Computed values

AcS(10-11) in P63/mmc, #194 was studied in r2SCAN+rVV10, where its surface energy equals 0.91 J/m².

Within r2SCAN+rVV10, the (001) surface of ThCr2Si2-type BaRh2As2 in I4/mmm is found to have a surface energy of 0.81 J/m².

AgAlGeSe4(100) in I-4, #82 was studied in r2SCAN+rVV10, where its surface energy equals 0.73 J/m².

LuRh2 Laves phase(100) was studied in PBE, where its surface energy equals 1.79 J/m².